* Sr3MoO6 (R-3): TASK calculated direct–fundamental bandgap difference (TASK) 0.00 eV
* VCr (Pm3̄m): revTPSS enthalpy of formation -0.07 eV per atom
* hafnium (P6/mmm): r2SCAN magnetic moment 0.00 Bohr magnetons per atom
* NiMnSc2O6 (P21/c): r2SCAN+U, with HSE06's ε∞ maximum phonon frequency ω_max at Γ (with NAC) 760 cm^-1, maximum refractive index n over all polarization directions 2.39
* In4SbS8 (Cm), (100) surface: PBEsol (remark: perhaps lowered by a distortion) specific surface energy 0.12 J/m²
* beta-chromium phosphate, element: O, hole: whole: r2SCAN+U, with a whole hole O K-edge position E0 (first inflection, r2SCAN+U) 532.0 eV, photon energy of the first O 1s absorption maximum in r2SCAN with a Hubbard U 532.85 eV, σ_abs at the first O K-edge peak (r2SCAN+U) 0.488 Mb, energy of the strongest O K-edge peak in r2SCAN+U 537.0 eV
* In₅Bi₂Te (I4/mcm): r2SCAN+rVV10 V/N 28.5 Å^3/atom
* Hf9Mo4Fe (P63/mmc): r2SCAN enthalpy of formation -0.09 eV per atom
* CaAuIn₂ (Cmcm): r2SCAN mass density 8.20 g cm⁻³, energy relative to the most stable decomposition products -20 meV per atom, atomisation energy per atom 3.21 eV per atom, DOS at the Fermi level 0.27 per eV per atom
* InAl₂N₃ (Cmc2₁): PBEsol magnetic moment 0.00 Bohr magnetons per atom
* monticellite (CaMgSiO4) (Pnma), temperature: 300: HSE06 lattice thermal conductivity along the most conductive direction at 300 K from the Boltzmann transport equation with HSE06 6.75 W/mK, orientation-averaged phonon thermal conductivity at 300 K excluding phonon-isotope scattering (BTE with the HSE06 hybrid functional) 6.05 W/mK, four-phonon scattering rate normalized to the total rate for heat-carrying phonons at 300 K (BTE at the HSE06 level) 6.0 %, Λ50 at 300 K (phonon BTE, HSE06) 22.6 nm, aa component of the lattice thermal conductivity tensor at 300 K (phonon Boltzmann equation, DFT-HSE06) 4.42 W/mK, bb component of the lattice thermal conductivity tensor at 300 K (BTE with HSE06 force constants) 6.73 W/mK [lab value: thermal conductivity = 3.18 W/(m K) (monticellite, 298 K)]
* CdGa4Sb4Se (R3m), (10-11) surface: r2SCAN specific surface energy 0.64 J/m²
* HgSbAs (R3m): r2SCAN+rVV10 magnetic moment 0.00 Bohr magnetons per atom
* LaLuAl₄ (R3̄m): r2SCAN+rVV10, at 300 K with vibrations r2SCAN volume at 300 K including vibrational effects 20.75 Å^3/atom
* Tc₂N (P6₃/mmc): r2SCAN+rVV10, for the best-conducting or the mean polarisation (remark: above a zero of ε1 at 0.89 eV that is too damped to count) lowest plasmon energy for the electric field along the most conductive direction or averaged over directions 12.30 eV
* Na₂InAlTe₄ (I4̄), (101) slab: r2SCAN specific surface energy 0.29 J/m²